Simulation summary

α-Al2O3 with a hydroxylated (0001) facet carrying terminal OH at 5.1 nm⁻² and bridged OH at 5.1 nm⁻², Cl atom (bonded to Al of the surface; accepting an H bond from O) of reacted SiH2Cl2 (split into ClH3OSi (with OH from the slab, with no bond to the surface) and Cl (on Al)), coverage 0.73 per nm²; r²SCAN ΔSCF on r²SCAN+rVV10 geometries (remark: not checked against measurements; other products may be lower); Cl 2p3/2 core-electron binding energy shift (ΔCEBE) relative to Cl bound to Si in an isolated SiH2Cl2 molecule -1.87 eV; initial-state term of ΔEB(Cl 2p3/2) relative to Cl attached to Si in SiH2Cl2 gas -0.76 eV; screening contribution to the Cl 2p3/2 binding energy shift with respect to Cl bound to Si in gaseous SiH2Cl2 -1.11 eV
a-HfO2 with OH coverage of 6.7 nm⁻², Cl atom (bonded to Hf of the surface) of reacted SiMeCl3 (split into CH3Cl2Si (on O) and Cl (on Hf)), coverage 0.84 per nm²; PBEsol ΔSCF on r²SCAN+rVV10 geometries (remark: not checked against measurements; one small patch, and a learned potential made the glass; other products may be lower); core-level Cl 2p3/2 binding-energy shift (relative to Cl bonded to Si in gaseous SiMeCl3) -4.11 eV
hydroxylated monoclinic ZrO2(001), with 7.5 bridging OH per nm², Cl atom (in CH3AlCl; bonded to Al, and to Zr of the surface; accepting an H bond from O) of the adsorbed product of the step O-H* + AlMe2Cl → O-AlMeCl* + CH4, coverage 0.93 per nm²; HSE06 ΔSCF on r²SCAN+rVV10 geometries (remark: not checked against measurements; the product may have lower forms); core-level Cl 2p3/2 binding-energy shift relative to Cl bonded to Al in gaseous AlMe2Cl -1.91 eV
bare (010) surface of NiSi (space group Pnma, b < a and b < c), Cl atom (in Cl3Ta; bonded to Ta, and to Ni of the surface; one of 2 alike) of reacted TaCl5 (split into Cl3Ta (on Ni and Si) and 2 × Cl (on Si)), coverage 0.89 per nm²; r²SCAN ΔSCF on r²SCAN+rVV10 geometries (remark: not checked against measurements; the thin slab distorts; the surface is metastable, as it has a lower form; other products may be lower); ΔEB(Cl 2p3/2) + Φ(adsorbate-free surface), relative to the average over 5 Cl bonded to Ta in gaseous TaCl5 -2.00 eV; initial-state part of the Cl 2p3/2 shift (relative to Cl bonded to Ta in gaseous TaCl5, a mean over 5 such atoms, after adding the adsorbate-free surface's work function) 0.18 eV; final-state (screening) part of the Cl 2p3/2 shift (relative to Cl bonded to Ta in gaseous TaCl5, a mean over 5 such atoms, after adding the adsorbate-free surface's work function) -2.18 eV
O-covered Ir(111) (0.25 ML, fcc sites, 2×2), Cl atom (bonded to Nb; Cl-Nb 2.34 Å) of intact adsorbed NbCl5, coverage 0.98 per nm²; PBEsol ΔSCF on r²SCAN+rVV10 geometries (remark: not checked against measurements; partly dissociated, with a bond stretched by over 18%; at best metastable, as a reacted form is lower; a bond of the surface opens); ΔEB(Cl 2p3/2) + Φ(adsorbate-free surface), relative to the average over 5 Cl bonded to Nb in gaseous NbCl5 -2.69 eV
(111)-oriented CoSi2 with a bare surface ending in the atomic planes Si, Co, Si, Cl atom (bonded to W, and to Co and Si of the surface) of intact adsorbed WOCl4, coverage 0.91 per nm²; RPBE ΔSCF on r²SCAN+rVV10 geometries (remark: not checked against measurements; partly dissociated, with a bond stretched by over 18%; at best metastable, as a reacted form is lower); Cl 2p3/2 binding energy shift relative to Cl bonded to W in gas-phase WOCl4 (work function of the adsorbate-free surface added) -2.32 eV
bare Cu(100) surface, Cl atom (in Cl2HSi; bonded to Si) of reacted SiHCl3 (split into Cl2HSi (on Cu) and Cl (on Cu)), coverage 0.99 per nm²; PBEsol ΔSCF on r²SCAN+rVV10 geometries (remark: not checked against measurements; other products may be lower); Cl 2p3/2 binding energy shift relative to Cl bonded to Si in gas-phase SiHCl3 (work function of the adsorbate-free surface added) -2.93 eV
bare 4H-SiC(11-20), Cl atom (bonded to Si of the surface) of reacted SiCl4 (split into Cl3Si (on C and Si) and Cl (on Si)), coverage 0.93 per nm²; r²SCAN ΔSCF on r²SCAN+rVV10 geometries (remark: not checked against measurements; other products may be lower); Cl 2p3/2 core-electron binding energy shift (ΔCEBE) relative to Cl bound to Si in an isolated SiCl4 molecule -2.50 eV; initial-state term of ΔEB(Cl 2p3/2) relative to Cl attached to Si in SiCl4 gas -0.70 eV; screening contribution to the Cl 2p3/2 binding energy shift with respect to Cl bound to Si in gaseous SiCl4 -1.80 eV
bare Mo(110) surface, Cl atom (in Cl3Ta; bonded to Ta, and to Mo of the surface) of reacted TaCl5 (split into Cl3Ta (on Mo) and 2 × Cl (on Mo)), coverage 0.89 per nm²; r²SCAN ΔSCF on r²SCAN+rVV10 geometries (remark: not checked against measurements; other products may be lower); ΔEB(Cl 2p3/2) + Φ(adsorbate-free surface), relative to the average over 5 Cl bonded to Ta in gaseous TaCl5 -1.98 eV; initial-state part of the Cl 2p3/2 shift (relative to Cl bonded to Ta in gaseous TaCl5, a mean over 5 such atoms, after adding the adsorbate-free surface's work function) 0.41 eV; final-state (screening) part of the Cl 2p3/2 shift (relative to Cl bonded to Ta in gaseous TaCl5, a mean over 5 such atoms, after adding the adsorbate-free surface's work function) -2.39 eV
bare TiN(100), Cl atom (bonded to Ti of the surface) of the adsorbed product of the step AlCl3 → AlCl2* + Cl*, coverage 0.86 per nm²; r²SCAN ΔSCF on r²SCAN+rVV10 geometries (remark: not checked against measurements; the product may have lower forms); Cl 2p3/2 binding energy shift relative to Cl bonded to Al in gas-phase AlCl3 (work function of the adsorbate-free surface added) -5.74 eV; Cl 2p3/2 BE shift, initial-state part (adsorbate-free surface WF added, reference: Cl bonded to Al in gas-phase AlCl3) -3.02 eV; Cl 2p3/2 BE shift due to final-state effects, referenced to Cl bound to Al in AlCl3 vapor (WF of the adsorbate-free surface added to the BE) -2.72 eV